Relaxed structures from a DFT study of these cases:
- HfCl4 adsorbed on a full inhibitor layer of aniline (bound by aniline → C6H6N* + ½ H2; 3.9 per nm²) on Mo(110), with half a layer of O in threefold hollows (2×1)
- the reaction [C6H6N]* + HfCl4 → Cl* + [C6H6N]HfCl3* at a full inhibitor layer of aniline (bound by aniline → C6H6N* + ½ H2; 3.9 per nm²) on Mo(110), with half a layer of O in threefold hollows (2×1)
- HfCl4 adsorbed on a full inhibitor layer of aniline (bound by aniline → C6H6N* + ½ H2; 3.9 per nm²), less one molecule per cell, on Mo(110), with half a layer of O in threefold hollows (2×1)
- the reaction HfCl4 → HfCl3* + Cl* at a full inhibitor layer of aniline (bound by aniline → C6H6N* + ½ H2; 3.9 per nm²), less one molecule per cell, on Mo(110), with half a layer of O in threefold hollows (2×1)
- the reaction [C6H6N]* + HfCl4 → Cl* + [C6H6N]HfCl3* at a full inhibitor layer of aniline (bound by aniline → C6H6N* + ½ H2; 3.9 per nm²), less one molecule per cell, on Mo(110), with half a layer of O in threefold hollows (2×1)

They can include metastable forms and reference structures, such as a clean host or a free molecule. Learned potentials proposed many of the starting structures, and made any amorphous part.

A slab (C36ClH36Mo104N6O13), relaxed in r2SCAN+rVV10 with the first 52 atoms held:
196
Lattice="13.7045 0 0 -5.4097 13.2607 0 0 0 30" pbc="T T F"
Mo 2.164 0.51 6
Mo 9.016 0.51 6
Mo -0.361 1.53 6
Mo 6.492 1.53 6
Mo 3.967 2.55 6
Mo 10.819 2.55 6
Mo 1.443 3.57 6
Mo 8.295 3.57 6
Mo -1.082 4.59 6
Mo 5.77 4.59 6
Mo 3.246 5.61 6
Mo 10.098 5.61 6
Mo 0.721 6.63 6
Mo 7.573 6.63 6
Mo -1.803 7.65 6
Mo 5.049 7.65 6
Mo 2.525 8.671 6
Mo 9.377 8.671 6
Mo 0 9.691 6
Mo 6.852 9.691 6
Mo -2.525 10.711 6
Mo 4.328 10.711 6
Mo 1.803 11.731 6
Mo 8.655 11.731 6
Mo -0.721 12.751 6
Mo 6.131 12.751 6
Mo 0 0 8.223
Mo 6.852 0 8.223
Mo 4.328 1.02 8.223
Mo 11.18 1.02 8.223
Mo 1.803 2.04 8.223
Mo 8.655 2.04 8.223
Mo -0.721 3.06 8.223
Mo 6.131 3.06 8.223
Mo 3.606 4.08 8.223
Mo 10.459 4.08 8.223
Mo 1.082 5.1 8.223
Mo 7.934 5.1 8.223
Mo -1.443 6.12 8.223
Mo 5.41 6.12 8.223
Mo 2.885 7.14 8.223
Mo 9.737 7.14 8.223
Mo 0.361 8.161 8.223
Mo 7.213 8.161 8.223
Mo -2.164 9.181 8.223
Mo 4.688 9.181 8.223
Mo 2.164 10.201 8.223
Mo 9.016 10.201 8.223
Mo -0.361 11.221 8.223
Mo 6.492 11.221 8.223
Mo -2.885 12.241 8.223
Mo 3.967 12.241 8.223
Mo -0.359 1.511 10.442
Mo 3.994 2.567 10.443
Mo 10.823 2.552 10.448
Mo 5.815 4.61 10.42
Mo 3.24 5.629 10.442
Mo 0.754 6.634 10.433
Mo -1.78 7.638 10.408
Mo 2.552 8.688 10.448
Mo 9.408 8.668 10.387
Mo 6.861 9.695 10.441
Mo 4.366 10.715 10.418
Mo 1.801 11.743 10.417
Mo 2.19 0.495 10.451
Mo 9.034 0.516 10.475
Mo 6.495 1.557 10.473
Mo 1.447 3.561 10.467
Mo 8.295 3.581 10.473
Mo -1.071 4.583 10.465
Mo 10.094 5.618 10.467
Mo 7.595 6.647 10.453
Mo 5.043 7.658 10.488
Mo 0.001 9.696 10.482
Mo -2.503 10.694 10.488
Mo 8.669 11.71 10.474
Mo -0.723 12.756 10.478
Mo 6.166 12.765 10.487
Mo 3.801 4.068 12.52
Mo 2.337 10.173 12.548
Mo 8.754 1.983 12.626
Mo 1.8 2.089 12.629
Mo -0.708 3.131 12.613
Mo -1.297 6.139 12.589
Mo 9.854 7.122 12.612
Mo 7.406 8.127 12.555
Mo 0.33 8.174 12.646
Mo 9.016 10.198 12.648
Mo 3.98 12.255 12.604
Mo 0.142 0.03 12.741
Mo 10.458 4.089 12.716
Mo 1.16 5.158 12.747
Mo 5.39 6.159 12.652
Mo -2.21 9.172 12.658
Mo 4.78 9.192 12.733
Mo -0.238 11.197 12.712
Mo 6.464 11.207 12.75
Mo 1.387 13.214 12.734
Mo 4.305 1.006 12.757
Mo 11.344 1.081 12.798
Mo 6.195 3.092 12.77
Mo 7.892 5.089 12.782
Mo 2.83 7.096 12.781
Mo -2.839 12.308 12.766
O 8.445 0.338 13.796
O 3.38 2.576 13.783
O 0.879 3.424 13.832
O -1.588 4.569 13.8
O 6.997 6.632 13.821
O 1.953 8.665 13.803
O -0.61 9.52 13.833
O -3.093 10.56 13.845
O 5.497 12.64 13.84
O 5.944 1.446 13.902
O 9.575 5.601 13.851
O 4.501 7.525 13.85
O 8.148 11.569 13.851
N 12.907 1.047 14.447
N 5.954 9.841 14.418
N 1.019 11.803 14.374
N 7.231 3.892 14.5
N 2.176 5.861 14.495
H 1.95 11.371 14.475
N -1.86 13.155 14.453
H -0.266 1.913 14.553
H 6.841 9.375 14.623
Cl 10.108 2.481 14.679
H 8.065 3.375 14.763
H 2.921 5.223 14.764
H -1.074 12.597 14.783
H 4.877 5.153 14.903
H 0.542 7.928 15.295
H 3.996 11.529 15.317
C 1.324 5.946 15.634
C 5.206 9.774 15.624
C 2.993 0.408 15.68
C 6.634 4.25 15.727
H 6.833 11.923 15.656
C 0.655 12.071 15.748
C 12.508 0.786 15.794
C 5.4 4.894 15.818
H -3.984 12.204 15.774
H 7.343 0.528 15.889
H 4.499 1.923 15.882
C 0.493 7.037 15.901
H -0.678 10.398 15.89
C 4.17 10.659 15.939
C 3.643 1.45 16.343
H -0.964 2.87 16.283
H 1.947 3.997 16.309
H 6.302 8.037 16.267
C 6.758 12.789 16.289
C -3.496 13.028 16.283
C -0.223 11.223 16.425
C 1.253 13.139 16.423
C 1.316 4.856 16.516
C 5.515 8.742 16.521
C 12.465 1.888 16.658
H 8.269 3.446 16.872
C 7.302 3.937 16.919
C 4.846 5.223 17.044
C -0.349 7.016 17.007
H 3.893 5.738 17.078
C 3.445 10.488 17.114
H -0.988 7.872 17.194
H 2.657 11.189 17.356
C 1.497 0.163 17.549
C 3.207 1.85 17.597
C 0.492 4.857 17.629
C 6.341 12.652 17.608
C 4.799 8.595 17.696
C 6.383 0.085 17.766
C -0.504 11.45 17.768
C -0.36 5.932 17.875
C 12.054 1.743 17.973
C 3.748 9.457 17.992
H 6.071 11.667 17.971
H -4.75 12.92 18.015
H 3.723 2.66 18.101
C 6.745 4.259 18.148
C 2.137 1.204 18.207
C 5.514 4.903 18.22
H 6.845 0.919 18.281
H 0.508 4.001 18.295
H -1.199 10.798 18.283
H 5.059 7.791 18.375
C 0.097 12.504 18.443
C 11.681 0.492 18.454
H 12.021 2.613 18.618
H -1.016 5.927 18.737
H 3.177 9.335 18.904
H 7.28 4.009 19.056
H 1.805 1.509 19.193
H 5.078 5.154 19.181
H 11.348 0.374 19.478
H -0.128 12.68 19.488

A slab (C36Cl4H36HfMo104N6O13), relaxed in r2SCAN+rVV10 with the first 52 atoms held:
200
Lattice="13.7045 0 0 -5.4097 13.2607 0 0 0 30" pbc="T T F"
Mo 2.164 0.51 6
Mo 9.016 0.51 6
Mo -0.361 1.53 6
Mo 6.492 1.53 6
Mo 3.967 2.55 6
Mo 10.819 2.55 6
Mo 1.443 3.57 6
Mo 8.295 3.57 6
Mo -1.082 4.59 6
Mo 5.77 4.59 6
Mo 3.246 5.61 6
Mo 10.098 5.61 6
Mo 0.721 6.63 6
Mo 7.573 6.63 6
Mo -1.803 7.65 6
Mo 5.049 7.65 6
Mo 2.525 8.671 6
Mo 9.377 8.671 6
Mo 0 9.691 6
Mo 6.852 9.691 6
Mo -2.525 10.711 6
Mo 4.328 10.711 6
Mo 1.803 11.731 6
Mo 8.655 11.731 6
Mo -0.721 12.751 6
Mo 6.131 12.751 6
Mo 0 0 8.223
Mo 6.852 0 8.223
Mo 4.328 1.02 8.223
Mo 11.18 1.02 8.223
Mo 1.803 2.04 8.223
Mo 8.655 2.04 8.223
Mo -0.721 3.06 8.223
Mo 6.131 3.06 8.223
Mo 3.606 4.08 8.223
Mo 10.459 4.08 8.223
Mo 1.082 5.1 8.223
Mo 7.934 5.1 8.223
Mo -1.443 6.12 8.223
Mo 5.41 6.12 8.223
Mo 2.885 7.14 8.223
Mo 9.737 7.14 8.223
Mo 0.361 8.161 8.223
Mo 7.213 8.161 8.223
Mo -2.164 9.181 8.223
Mo 4.688 9.181 8.223
Mo 2.164 10.201 8.223
Mo 9.016 10.201 8.223
Mo -0.361 11.221 8.223
Mo 6.492 11.221 8.223
Mo -2.885 12.241 8.223
Mo 3.967 12.241 8.223
Mo 2.198 0.523 10.426
Mo -0.362 1.536 10.445
Mo 3.996 2.565 10.449
Mo 10.859 2.564 10.424
Mo 5.814 4.589 10.429
Mo 3.242 5.618 10.446
Mo 0.757 6.641 10.432
Mo -1.802 7.649 10.45
Mo 9.414 8.674 10.429
Mo 6.848 9.687 10.443
Mo 4.358 10.712 10.438
Mo 1.823 11.735 10.401
Mo -0.728 12.759 10.444
Mo 9.042 0.51 10.468
Mo 6.488 1.519 10.496
Mo 1.438 3.569 10.49
Mo 8.29 3.565 10.455
Mo -1.049 4.605 10.451
Mo 10.091 5.607 10.493
Mo 7.603 6.638 10.452
Mo 5.04 7.648 10.491
Mo 2.551 8.686 10.456
Mo -0.005 9.696 10.474
Mo -2.516 10.721 10.462
Mo 8.67 11.733 10.471
Mo 6.137 12.764 10.464
Mo 3.791 4.052 12.54
Mo 7.394 8.125 12.544
Mo 8.835 2.01 12.582
Mo -1.252 6.093 12.551
Mo 2.306 10.209 12.575
Mo -0.226 11.189 12.593
Mo -5.249 13.225 12.587
Mo 4.29 0.988 12.744
Mo 11.26 1.053 12.727
Mo 1.774 2.071 12.66
Mo -0.75 3.038 12.738
Mo 10.43 4.099 12.665
Mo 7.893 5.051 12.749
Mo 5.377 6.144 12.666
Mo 2.843 7.115 12.748
Mo 0.34 8.18 12.673
Mo -2.218 9.152 12.74
Mo 9 10.204 12.651
Mo 6.436 11.187 12.726
Mo 3.932 12.244 12.663
Mo -2.81 12.281 12.724
Mo 1.391 13.253 12.667
Mo 6.186 3.078 12.782
Mo 1.147 5.135 12.787
Mo 9.802 7.154 12.778
Mo 4.761 9.205 12.786
O 8.423 0.418 13.79
O 3.38 2.536 13.805
O -1.674 4.565 13.807
O 6.982 6.598 13.804
O 1.952 8.675 13.812
O -0.533 9.63 13.818
O -3.144 10.633 13.845
O 8.101 11.644 13.803
O 5.511 12.671 13.839
O 5.944 1.373 13.887
O 0.898 3.435 13.883
O 9.545 5.464 13.878
O 4.499 7.51 13.879
N 12.316 1.804 14.432
N 7.243 3.855 14.48
N 2.172 5.945 14.488
N -2.843 7.936 14.466
N 5.851 9.985 14.469
N -1.814 13.06 14.458
H -0.502 1.401 14.745
H 6.721 9.528 14.747
H 8.107 3.408 14.792
H 3.041 5.526 14.817
H -1.97 7.517 14.789
H -0.951 12.628 14.792
H 4.639 3.795 15.212
H 9.851 1.156 15.323
H -0.382 5.619 15.29
H 8.328 7.498 15.311
H -4.299 12.529 15.339
H 3.317 9.881 15.424
C 2.945 0.356 15.585
C 11.655 2.3 15.599
C 6.65 4.436 15.635
C 1.536 6.544 15.614
C 10.216 8.497 15.607
C 5.334 10.605 15.643
C 1.616 0.056 15.885
C 10.353 1.911 15.914
C 5.275 4.383 15.865
C 0.183 6.329 15.883
C 8.878 8.225 15.896
C 3.995 10.496 16.007
H 4.647 1.555 16.115
H 7.243 11.439 16.145
H -0.354 3.466 16.196
H 3.326 7.542 16.245
H -1.729 9.559 16.203
C 3.639 1.267 16.402
C 12.337 3.175 16.447
H 8.539 5.121 16.385
C -2.763 9.344 16.445
C 6.206 11.35 16.447
C 2.277 7.372 16.462
C 7.47 5.08 16.566
Cl 0.066 11.659 16.666
C 0.959 0.734 16.91
C 9.728 2.426 17.046
C 4.726 5.01 16.98
C -0.426 6.961 16.966
C 8.268 8.823 16.997
H -0.08 0.5 17.12
H 3.654 4.964 17.145
H -1.476 6.778 17.167
H 7.228 8.601 17.212
C 3.538 11.13 17.16
H 8.719 2.11 17.285
C 2.962 1.953 17.412
H 2.502 11.018 17.445
C 1.665 7.993 17.541
C -3.374 9.925 17.544
C 11.711 3.673 17.582
C 5.741 11.978 17.589
C 1.615 1.703 17.655
C 6.918 5.683 17.685
C 0.308 7.803 17.79
C 8.987 9.679 17.819
C 10.4 3.311 17.88
C 5.54 5.669 17.89
H 3.493 2.699 17.991
C 4.4 11.875 17.951
H -1.454 4.355 18.229
H 2.25 8.643 18.182
H -2.805 10.588 18.184
H 6.423 12.558 18.201
H 1.091 2.241 18.435
H 7.568 6.184 18.392
Cl 6.213 1.907 18.499
Hf -0.223 13.08 18.496
H -0.17 8.301 18.626
H 8.508 10.149 18.67
H 9.909 3.706 18.761
H 5.109 6.153 18.758
H 4.033 12.364 18.845
Cl -2.178 12.806 19.708
Cl 1.214 11.976 19.932

A slab (C36H36Mo104N6O13), relaxed in r2SCAN+rVV10 with the first 52 atoms held:
195
Lattice="13.7045 0 0 -5.4097 13.2607 0 0 0 27.5" pbc="T T F"
Mo 2.164 0.51 6
Mo 9.016 0.51 6
Mo -0.361 1.53 6
Mo 6.492 1.53 6
Mo 3.967 2.55 6
Mo 10.819 2.55 6
Mo 1.443 3.57 6
Mo 8.295 3.57 6
Mo -1.082 4.59 6
Mo 5.77 4.59 6
Mo 3.246 5.61 6
Mo 10.098 5.61 6
Mo 0.721 6.63 6
Mo 7.573 6.63 6
Mo -1.803 7.65 6
Mo 5.049 7.65 6
Mo 2.525 8.671 6
Mo 9.377 8.671 6
Mo 0 9.691 6
Mo 6.852 9.691 6
Mo -2.525 10.711 6
Mo 4.328 10.711 6
Mo 1.803 11.731 6
Mo 8.655 11.731 6
Mo -0.721 12.751 6
Mo 6.131 12.751 6
Mo 0 0 8.223
Mo 6.852 0 8.223
Mo 4.328 1.02 8.223
Mo 11.18 1.02 8.223
Mo 1.803 2.04 8.223
Mo 8.655 2.04 8.223
Mo -0.721 3.06 8.223
Mo 6.131 3.06 8.223
Mo 3.606 4.08 8.223
Mo 10.459 4.08 8.223
Mo 1.082 5.1 8.223
Mo 7.934 5.1 8.223
Mo -1.443 6.12 8.223
Mo 5.41 6.12 8.223
Mo 2.885 7.14 8.223
Mo 9.737 7.14 8.223
Mo 0.361 8.161 8.223
Mo 7.213 8.161 8.223
Mo -2.164 9.181 8.223
Mo 4.688 9.181 8.223
Mo 2.164 10.201 8.223
Mo 9.016 10.201 8.223
Mo -0.361 11.221 8.223
Mo 6.492 11.221 8.223
Mo -2.885 12.241 8.223
Mo 3.967 12.241 8.223
Mo 2.196 0.523 10.425
Mo -0.363 1.534 10.448
Mo 3.994 2.564 10.449
Mo 10.857 2.564 10.422
Mo 5.813 4.588 10.427
Mo 3.241 5.615 10.447
Mo 0.756 6.64 10.43
Mo -1.806 7.65 10.449
Mo 9.412 8.673 10.431
Mo 6.847 9.686 10.443
Mo 4.359 10.711 10.435
Mo 1.823 11.734 10.4
Mo -0.728 12.759 10.442
Mo 9.041 0.51 10.468
Mo 6.487 1.52 10.496
Mo 1.436 3.568 10.492
Mo 8.29 3.566 10.455
Mo -1.052 4.605 10.45
Mo 10.091 5.608 10.496
Mo 7.602 6.638 10.453
Mo 5.04 7.645 10.489
Mo 2.55 8.684 10.455
Mo -0.005 9.696 10.473
Mo -2.519 10.723 10.465
Mo 8.666 11.733 10.473
Mo 6.136 12.761 10.468
Mo 3.796 4.045 12.544
Mo 7.392 8.126 12.548
Mo 8.837 2.014 12.581
Mo -1.251 6.092 12.552
Mo 2.308 10.207 12.57
Mo -0.227 11.19 12.59
Mo -5.25 13.223 12.588
Mo 4.295 0.992 12.741
Mo 11.257 1.064 12.729
Mo 1.776 2.064 12.665
Mo -0.75 3.039 12.739
Mo 10.432 4.103 12.666
Mo 7.898 5.06 12.747
Mo 5.38 6.141 12.665
Mo 2.846 7.111 12.743
Mo 0.336 8.177 12.669
Mo -2.218 9.149 12.741
Mo 8.993 10.205 12.656
Mo 6.428 11.18 12.736
Mo 3.933 12.247 12.659
Mo -2.808 12.283 12.724
Mo 1.394 13.251 12.663
Mo 6.189 3.082 12.782
Mo 1.146 5.133 12.785
Mo 9.8 7.164 12.789
Mo 4.76 9.201 12.78
O 8.425 0.42 13.787
O 3.38 2.525 13.807
O -1.67 4.567 13.81
O 6.982 6.601 13.807
O 1.942 8.663 13.805
O -0.532 9.635 13.818
O -3.142 10.638 13.836
O 8.089 11.64 13.809
O 5.514 12.684 13.832
O 5.953 1.374 13.878
O 0.901 3.434 13.881
O 9.551 5.469 13.881
O 4.5 7.506 13.877
N 12.313 1.81 14.442
N -1.775 13.037 14.449
N 7.252 3.859 14.476
N 2.184 5.931 14.482
N -2.853 7.962 14.487
N 5.774 10.014 14.497
H -0.508 1.405 14.758
H 8.128 3.439 14.793
H 3.054 5.509 14.808
H -1.986 7.538 14.817
H 6.635 9.587 14.838
H -0.901 12.611 14.762
H 3.175 9.879 15.234
H 9.795 1.304 15.284
H 4.675 3.612 15.258
H -0.371 5.616 15.295
H 8.314 7.594 15.325
H -4.302 12.57 15.265
C 2.984 0.306 15.603
C 11.661 2.331 15.6
C 6.634 4.433 15.623
C 1.554 6.53 15.61
C -3.49 8.568 15.609
C 5.148 10.662 15.598
C 3.775 10.568 15.817
C 1.642 0.032 15.87
C 10.327 2.033 15.882
C 5.271 4.272 15.878
C 0.201 6.326 15.882
C 8.868 8.332 15.892
H -0.286 3.373 16.249
H 3.354 7.515 16.234
H -1.722 9.632 16.184
H 4.748 1.326 16.269
H 8.471 5.298 16.311
H 6.986 11.545 16.261
C -2.763 9.442 16.422
C 5.921 11.462 16.45
C 3.705 1.116 16.483
C 12.38 3.153 16.471
C 7.412 5.178 16.514
C 2.304 7.353 16.455
C 3.175 11.301 16.84
C 1.017 0.61 16.972
C 9.708 2.594 16.996
C 4.688 4.89 16.981
C -0.402 6.968 16.962
C 8.251 8.992 16.953
H 2.104 11.218 16.989
H -0.028 0.39 17.168
H 8.673 2.348 17.208
H 3.628 4.752 17.169
H -1.453 6.794 17.166
H 7.206 8.795 17.165
C 1.699 7.984 17.531
C -3.383 10.093 17.477
C 5.321 12.174 17.473
C 3.079 1.677 17.586
C 11.759 3.698 17.585
C 6.826 5.78 17.616
C 8.97 9.882 17.74
C 3.941 12.111 17.665
C 1.727 1.443 17.826
C 10.415 3.436 17.845
C 5.458 5.654 17.848
C 0.34 7.807 17.782
H -2.816 10.792 18.081
H 5.925 12.811 18.11
H -1.379 4.344 18.246
H 2.291 8.635 18.165
H 3.648 2.315 18.252
H 7.441 6.365 18.291
H 3.474 12.686 18.455
H -0.134 8.312 18.616
H 8.483 10.405 18.555
H 1.236 1.896 18.679
H 9.928 3.874 18.708
H 4.999 6.137 18.703

A slab (C36Cl4H36HfMo104N6O13), relaxed in r2SCAN+rVV10 with the first 52 atoms held:
200
Lattice="13.7045 0 0 -5.4097 13.2607 0 0 0 30" pbc="T T F"
Mo 2.164 0.51 6
Mo 9.016 0.51 6
Mo -0.361 1.53 6
Mo 6.492 1.53 6
Mo 3.967 2.55 6
Mo 10.819 2.55 6
Mo 1.443 3.57 6
Mo 8.295 3.57 6
Mo -1.082 4.59 6
Mo 5.77 4.59 6
Mo 3.246 5.61 6
Mo 10.098 5.61 6
Mo 0.721 6.63 6
Mo 7.573 6.63 6
Mo -1.803 7.65 6
Mo 5.049 7.65 6
Mo 2.525 8.671 6
Mo 9.377 8.671 6
Mo 0 9.691 6
Mo 6.852 9.691 6
Mo -2.525 10.711 6
Mo 4.328 10.711 6
Mo 1.803 11.731 6
Mo 8.655 11.731 6
Mo -0.721 12.751 6
Mo 6.131 12.751 6
Mo 0 0 8.223
Mo 6.852 0 8.223
Mo 4.328 1.02 8.223
Mo 11.18 1.02 8.223
Mo 1.803 2.04 8.223
Mo 8.655 2.04 8.223
Mo -0.721 3.06 8.223
Mo 6.131 3.06 8.223
Mo 3.606 4.08 8.223
Mo 10.459 4.08 8.223
Mo 1.082 5.1 8.223
Mo 7.934 5.1 8.223
Mo -1.443 6.12 8.223
Mo 5.41 6.12 8.223
Mo 2.885 7.14 8.223
Mo 9.737 7.14 8.223
Mo 0.361 8.161 8.223
Mo 7.213 8.161 8.223
Mo -2.164 9.181 8.223
Mo 4.688 9.181 8.223
Mo 2.164 10.201 8.223
Mo 9.016 10.201 8.223
Mo -0.361 11.221 8.223
Mo 6.492 11.221 8.223
Mo -2.885 12.241 8.223
Mo 3.967 12.241 8.223
Mo 2.205 0.527 10.435
Mo 10.844 2.559 10.445
Mo -1.061 4.6 10.444
Mo 5.812 4.585 10.427
Mo 3.239 5.627 10.43
Mo 0.755 6.63 10.416
Mo -1.804 7.64 10.441
Mo 2.546 8.685 10.45
Mo 9.416 8.669 10.414
Mo 6.856 9.699 10.426
Mo 4.364 10.708 10.418
Mo 1.814 11.724 10.391
Mo 9.04 0.506 10.473
Mo -0.362 1.534 10.451
Mo 6.495 1.514 10.514
Mo 4.005 2.561 10.453
Mo 1.438 3.563 10.481
Mo 8.28 3.551 10.494
Mo 10.082 5.599 10.501
Mo 7.603 6.636 10.454
Mo 5.042 7.655 10.485
Mo -0.01 9.689 10.466
Mo -2.499 10.725 10.465
Mo 8.677 11.733 10.471
Mo -0.738 12.757 10.462
Mo 6.144 12.779 10.476
Mo 3.78 4.103 12.527
Mo -1.257 6.067 12.538
Mo 7.405 8.162 12.535
Mo 1.819 2.094 12.641
Mo 0.336 8.176 12.64
Mo 2.32 10.182 12.554
Mo 9.023 10.225 12.633
Mo 3.958 12.22 12.622
Mo -5.227 13.242 12.625
Mo 1.39 13.228 12.606
Mo 11.272 1.023 12.734
Mo 8.858 2.038 12.682
Mo -0.732 3.034 12.728
Mo 10.408 4.096 12.68
Mo 5.36 6.182 12.655
Mo 2.822 7.121 12.746
Mo -2.21 9.15 12.708
Mo 4.772 9.196 12.744
Mo -0.212 11.198 12.672
Mo 6.452 11.211 12.713
Mo -2.818 12.324 12.745
Mo 4.314 0.974 12.809
Mo 6.146 3.148 12.817
Mo 1.146 5.145 12.766
Mo 7.849 5.087 12.765
Mo 9.799 7.168 12.766
O 3.419 2.573 13.778
O -1.7 4.52 13.809
O 6.98 6.68 13.786
O 1.928 8.671 13.803
O -0.561 9.555 13.811
O -3.113 10.633 13.826
O 8.114 11.625 13.809
O 8.367 0.245 13.879
O 0.928 3.447 13.854
O 9.513 5.486 13.876
O 4.475 7.535 13.863
O 5.484 12.624 13.851
O 6.031 1.368 14.018
N 12.622 1.577 14.328
H -0.112 1.203 14.411
N -2.778 7.92 14.42
N 5.986 9.85 14.375
N 6.975 4.115 14.513
N 2.106 5.984 14.492
H 6.933 9.477 14.513
N -1.951 13.147 14.496
H -1.879 7.5 14.669
H 2.984 5.604 14.844
H 7.835 3.717 14.889
H -1.21 12.568 14.89
H -0.499 5.631 15.065
H 4.37 3.996 15.15
Cl 0.834 11.765 15.177
Cl 9.248 2.412 15.411
H 3.505 9.408 15.41
H 8.483 7.47 15.469
C 2.65 0.295 15.625
Hf 7.371 0.772 15.647
C 6.332 4.715 15.624
C 1.395 6.48 15.622
C -3.304 8.435 15.641
H -3.925 11.75 15.622
C 12.298 1.793 15.729
C 5.528 10.105 15.698
H -0.501 3.73 15.762
C 4.962 4.589 15.838
C 0.031 6.235 15.787
H 3.707 2.125 15.956
H 6.009 13.118 16.006
C 9.116 8.112 16.071
H -1.489 9.487 16.09
C 4.238 9.782 16.114
C -3.73 12.685 16.129
C 2.934 1.472 16.319
C -1.022 2.983 16.339
H 7.436 10.88 16.282
C -2.48 9.227 16.447
C 11.707 0.785 16.482
H 8.191 5.384 16.46
H 3.131 7.365 16.519
C 7.119 5.314 16.611
C 2.075 7.158 16.636
C 6.447 10.602 16.626
C -0.641 6.643 16.933
C 4.385 5.046 17.016
H -1.697 6.419 17.038
Cl 6.072 1.907 17.236
H 3.327 4.888 17.187
C 8.674 8.556 17.314
Cl 3.123 12.857 17.289
C -4.392 12.992 17.311
C 2.266 1.767 17.498
C 3.903 9.901 17.455
H 7.677 8.293 17.642
C -1.281 3.188 17.686
C -2.933 9.672 17.678
H 8.574 12.302 17.699
C 11.469 0.991 17.835
C 6.537 5.777 17.781
C 1.406 7.536 17.793
H 2.89 9.681 17.76
C 0.046 7.292 17.948
C 1.309 0.899 18.003
H 2.518 2.675 18.035
C 5.166 5.654 17.988
C 6.104 10.702 17.965
H -0.979 4.121 18.147
C 9.496 9.332 18.12
H -2.29 10.295 18.29
H 11.001 0.203 18.411
C 11.808 2.194 18.438
C 4.835 10.331 18.39
H 7.164 6.216 18.548
H 1.957 8.021 18.59
H 6.835 11.066 18.679
H 0.789 1.131 18.924
H 4.718 6.002 18.911
H -0.469 7.599 18.85
H 9.145 9.675 19.087
H 4.559 10.417 19.435
H 11.605 2.352 19.491
